Calculated properties

| compound | method | minimum Cu-Cu distance [angstrom] |
|---|---|---|
| Σ67 (972)[-111] symmetric tilt grain boundary in fcc Cu | DFT-r2SCAN | 2.25 |